Simulation summary

With GGA-PBEsol, we obtain for Ba₂TiNbO₆ (space group P4/mmm, tetragonal) an energy of formation of -3.11 eV per atom. Calculations on BaAuBi (space group P6₃/mmc, hexagonal) with LDA yield an energy of formation of -0.82 eV per atom.